Computed values

Within DD-PBE0 on HSE06 geometries, hafnium-site boron in monoclinic HfO₂ (space group P2₁/c) (charge 0, spin 1/2, about C1 symmetry, nucleus: Hf with 7 O at 2.03 to 2.23 Å, 2.23 Å from the atom with the most spin) (remark: the isotropic part lacks core polarization) is found to have an isotropic component of the ¹⁷⁷Hf hyperfine tensor of -10.5 MHz and a ¹⁷⁷Hf anisotropic hyperfine parameter b (A∥ = a + 2b) of -0.69 MHz.